Simulation summary

Within PET-OMAD-S (machine-learned potential), GaBAs₂ (P4̄m2) (remark: doubtful: the cell and its end members may not have kept one structure) is found to have an enthalpy of mixing ΔH_mix from the F4̄3m end members GaAs and BAs of 172.2 meV per atom.
Within TPSS, GaB₃As₄ (P4̄3m) is found to have an enthalpy of mixing ΔH_mix from the F4̄3m end members GaAs and BAs of 175.9 meV per atom.